DFT results

| Crystal | Space group | Case | Theory | Lowest optical phonon at the zone centre (negative if imaginary) [cm⁻¹] |
|---|---|---|---|---|
| LaAuO3 | R-3c | - | hybrid DFT (HSE06) | -483.7 |
| RbNa2H3 (rubidium sodium hydride) | Immm | uniaxial [001] strain of +0.75% | DFT (r2SCAN) | 75.32 |